Simulation summary

Within optB88-vdW on rev-vdW-DF2 geometries, an ordered monolayer of the alkene C10H20 (C-H* + R-CH=CH2 → C-CH2CH2R*, R = octyl) on diamond(111), with one H on each top C atom (4.56 molecules per nm², 1 per cell) (remark: not checked against measurements) is found to have a SAM formation energy per molecule vs the unfunctionalized surface and gas-phase precursor (negative if exothermic) of -1.25 eV.